Calculated properties

crystal, space group, functional, BTE-calculated LTC along the a axis at 300 K using r2SCAN [W m⁻¹ K⁻¹], "lattice thermal conductivity along the b axis at 300 K (BTE, r2SCAN) [W m⁻¹ K⁻¹]", "lattice thermal conductivity along the c axis at 300 K (BTE, r2SCAN) [W m⁻¹ K⁻¹]", "MFP below which phonons contribute 50% of κ_lat at 300 K (r²SCAN, BTE) [nm]", "average lattice thermal conductivity κ_L at 300 K without isotope scattering (Boltzmann transport equation, r2SCAN) [W m⁻¹ K⁻¹]", "four-phonon scattering rate of heat-carrying phonons normalized to their total rate at 300 K (Boltzmann equation, r2SCAN functional) [%]"
SnGe3O8, P3221, r2SCAN, 1.88, 1.88, 4.16, 33.4, 2.68, 21.0
ZnInGaO₄, "R3m, No. 160", r2SCAN, 25.22, 25.22, 16.75, 133.0, 22.88, 5.8
CsMgScS₃, "Cmcm, No. 63", r2SCAN, 3.22, 0.92, 2.59, 7.8, 2.27, 14.5
In3AlP4, P-43m, r2SCAN, 37.91, 37.91, 37.91, 422.3, 38.17, 17.4